[DFT (PBEsol)] B2 AlFe: net moment = 0.35 μB per atom
[WC] CaCu3Pt4O12 in Im-3, on the lattice of CaCu3Mn4O12: net moment = 0.00 μB per atom
[DFT (PBEsol)] Ni9PtFeMn in P4mm, #99, -2.4% biaxial strain in (110), no Poisson relaxation: net moment = 0.96 μB per atom
[DFT (PBEsol)] VCuOTe in P4/nmm, #129, +1% biaxial strain in (001), no Poisson relaxation: net moment = 0.53 μB per atom
[rSCAN] WVN2 in P4/mmm, #123: net moment = 0.35 μB per atom
[revPBE] Ca3Ce3Sn2 in Pmmm: net moment = 0.50 μB per atom
[DFT (PBEsol)] FePtPdNi in P2/m: net moment = 1.10 μB per atom
[r2SCAN meta-GGA] GaNiCsF6 in Imma, #74: net moment = 0.00 μB per atom